Q: What does r2SCAN+rVV10 give for a two-dimensional crystal of Sn$_3$O$_4$ (P2$_1$/c, no. 14) (N = 2 layers)?
A: The VBM depth below vacuum is 5.34 eV.

Task: estimate the r2SCAN+D3(BJ)-ATM result for Ge$_\text{Bi}$ in Na$_3$Bi (P$\bar{3}$c1, no. 165) (substitution level 1/6).
Answer: net μ$_{spin}$ per cell 1 μB

Q: What does HSE06+D3(BJ) give for a two-dimensional crystal of UO$_2$F$_2$ (R$\bar{3}$m, no. 166) (N = 2 layers)?
A: The calculated energy band gap is 5.04 eV.

Task: estimate the sX-LDA result for an Al atom occupying a Si lattice site (AlSi) in CuGaSiO4 (I2_12_12_1, No. 24) (1/4 substitution).
Answer: calculated electronic gap between occupied and empty levels 2.169 eV, net μ$_{spin}$ per cell 1 μB and maximum local spin moment 0.453 μB

Task: estimate the MACE-MPA-0 (machine-learned potential) result for Ti$_\text{Hf}$ in Hf$_2$CoNi (P4/mmm, no. 123) (substitution level 1/16).
Answer: substitutional energy 0.19 eV

Q: What does PET-OMAD-S (machine-learned potential) give for the (100) surface of Pd8Ag (I4/mmm) (8.3 Å film)?
A: The surface formation energy is 1.91 J m⁻².

Task: estimate the DFT-r2SCAN result for a two-dimensional crystal of CdI$_2$.
Answer: lattice parameter a 4.288 angstrom and thickness between the outermost atoms 3.429 angstrom

Task: estimate the DFT-r2SCAN result for Au$_3$Ge$_2$ (P$\bar{1}$, no. 2) (remark: doubtful: it includes the strain energy of another functional's geometry).
Answer: formation energy 0.11 eV/atom

Q: What does PBEsol+DMFT give for a two-dimensional crystal of MoTlOCl$_4$ (C2, no. 5) (1 ML)?
A: The maximum PM-phase persistent d-shell moment is 0.895 μB and the maximum instantaneous local moment of a d shell is 1.715 μB.

Q: What does r2SCAN+rVV10+SOC give for a sheet of SnAsTe3 (R3m) (3 layers)?
A: The work function φ is 4.96 eV.

Task: estimate the DFT-PBEsol result for Ru$_4$CoAl$_5$ (P4/mmm, no. 123).
Answer: compression modulus 213 GPa

Q: What does DFT-r2SCAN give for Ge substituting for Sn in Y6NiSn2 (P-62m) (1 in 6)?
A: The substitutional energy is 0.09 eV.

Task: estimate the DFT-HSE06 result for Pd$_4$Au$_2$Cu$_5$ (C2/m, no. 12).
Answer: calculated energy band gap 0.00 eV

Task: estimate the DFT-HSE06 result for the (10$\bar{1}$0) face of Sc$_2$ZnAl$_3$ (P6$_3$/mmc, no. 194) (film thickness 9.2 Å).
Answer: electronic density of states near the Fermi level (within about 0.2 eV) 0.584 states/eV per atom

Task: estimate the DFT-r2SCAN result for Zn$_3$PbS$_4$ (Pm$\bar{3}$m, no. 221) (remark: doubtful: the cell and its end members may not have kept one structure).
Answer: excess enthalpy over a mechanical mixture of Fm$\bar{3}$m PbS and Fm$\bar{3}$m ZnS 191.2 meV per atom

Q: What does DFT-HSE06 give for B$_2$NP (Pmn2$_1$, no. 31)?
A: The calculated energy band gap is 1.08 eV.